Calculated properties

Q: What does DFT-HSE06 give for tetragonal Cd$_{3}$MgTe$_{4}$ in I$\bar{4}$2m, #121?
A: The calculated band gap is 1.94 eV.

Task: estimate the DFT (LDA) result for monoclinic Hg$_{2}$CdMgS$_{4}$ in Cm, #8.
Answer: calculated band gap 0.52 eV

Q: What does DFT-HSE06 give for cubic AlFeMnW in F$\bar{4}$3m, #216 (remark: doubtful)?
A: The calculated band gap is 0.25 eV.

Q: What does DFT-r2SCAN give for Rb2SrOsO6 in Fm-3m (on the lattice of K2SrOsO6)?
A: The calculated band gap is 1.21 eV.

Task: estimate the r²SCAN+rVV10 result for ZrTiTe4 in P2/m (-1.2% biaxial strain in the (100) plane).
Answer: calculated band gap 0.00 eV

Q: What does DFT-HSE06 give for tetragonal SnZnNa$_{2}$Se$_{4}$ in I$\bar{4}$2m, #121?
A: The calculated band gap is 1.72 eV.

Q: What does DFT-PBEsol give for trigonal GaPbTlCl$_{6}$ in P3, #143?
A: The calculated band gap is 3.02 eV.

Task: estimate the evGW@r²SCAN result for orthorhombic InCaICl$_{2}$ in Cmc2$_{1}$, #36.
Answer: calculated band gap 5.19 eV

Q: What does DFT-HSE06 give for monoclinic AlGa$_{2}$InSb$_{2}$As$_{2}$ in Cm, #8?
A: The calculated band gap is 0.84 eV.

Task: estimate the AM05 result for orthorhombic SnGaRh$_{6}$ in Cmmm, #65.
Answer: calculated band gap 0.00 eV

Task: estimate the PBE0 result for rhombohedral GeSb$_{2}$Se$_{4}$ in R$\bar{3}$m, #166 ([0001] axis strained by -2.25%, remaining dimensions unchanged).
Answer: calculated band gap 0.74 eV

Q: What does DFT-HSE06 give for tetragonal TlBa$_{2}$SbO$_{6}$ in I4/m, #87 (at p = 4 GPa)?
A: The calculated band gap is 1.81 eV.

Task: estimate the HSE06+D3 result for tetragonal PbCl$_{4}$ in I$\bar{4}$2m, #121.
Answer: calculated band gap 3.50 eV

Task: estimate the DFT-HSE06 result for Ba4BiAsO8 in Cmmm (+1.5% uniaxial strain along [100]).
Answer: calculated band gap 2.58 eV

Q: What does AK13 give for orthorhombic PtNa$_{2}$Se$_{2}$ in Cmc2$_{1}$, #36 ([010] axis strained by +2.4%, remaining dimensions unchanged)?
A: The calculated band gap is 1.72 eV.

Q: What does DFT (LDA) give for Mo2GaC MAX phase in P63/mmc (+2% uniaxial strain along [1-100], other dimensions held)?
A: The calculated band gap is 0.00 eV.
Experimentally, unstrained Mo2GaC (MAX phase, P63/mmc) has a band gap of 0 eV (a metal, no gap).

Task: estimate the LAK result for tetragonal PbSrSe$_{2}$ in P4/mmm, #123.
Answer: calculated band gap 1.57 eV

Q: What does DFT-HSE06 give for cubic CoRuMo$_{6}$ in Pm$\bar{3}$, #200 (same cell size and shape as V$_{6}$RuCo)?
A: The calculated band gap is 0.00 eV.

Q: What does PBEsol+DMFT give for tetragonal Pt$_{5}$Co in P4/mmm, #123?
A: The calculated band gap is 0.00 eV.

Q: What does rev-vdW-DF2 give for BaSrI4 in R-3m?
A: The calculated band gap is 3.24 eV.

Q: What does DFT-r2SCAN give for rhombohedral AlBN$_{2}$ in R3m, #160 (at p = 6 GPa)?
A: The calculated band gap is 3.51 eV.

Task: estimate the evGW0@r²SCAN result for Hg2Mg2S3Se in Pmm2.
Answer: calculated band gap 2.05 eV

Q: What does AK13 give for monoclinic AlInSe$_{2}$ in C2/c, #15?
A: The calculated band gap is 0.61 eV.

Task: estimate the DD-r²SCANH result for 3C-AlN.
Answer: calculated band gap 5.46 eV
Experiment gives it a band gap of 5.34 eV (zinc blende, indirect).

Task: estimate the LDA+U result for GdIr2Si2 in I4/mmm (-2% biaxial strain in the (001) plane).
Answer: calculated band gap 0.00 eV

Q: What does DFT-r2SCAN give for hexagonal NbZrHfN$_{3}$ in P6$_{3}$mc, #186?
A: The calculated band gap is 0.00 eV.

Task: estimate the LDA (VWN) result for LuAu2In2 in I4/mmm.
Answer: calculated band gap 0.00 eV

Task: estimate the LDA (VWN) result for tetragonal Zn$_{2}$CdMgO$_{4}$ in I$\bar{4}$m2, #119 (ε$_{biax}$ = +1% in the (001) plane).
Answer: calculated band gap 0.36 eV

Task: estimate the DFT-PBEsol result for M-fergusonite NbLuO$_{4}$ (+1.6% [100] uniaxial strain).
Answer: calculated band gap 3.63 eV

Q: What does LDA (VWN) give for tetragonal Co$_{2}$NbSi$_{2}$ in I4/mmm, #139?
A: The calculated band gap is 0.00 eV.

Task: estimate the DFT-HSE06 result for tetragonal MgCd$_{4}$Te$_{5}$ in I$\bar{4}$m2, #119 (remark: doubtful: differences from other cells or methods may come from unequal k-meshes, smearings or other settings).
Answer: calculated band gap 1.81 eV

Q: What does DFT-HSE06 give for tetragonal W$_{2}$SrBaO$_{8}$ in I$\bar{4}$, #82?
A: The calculated band gap is 6.16 eV.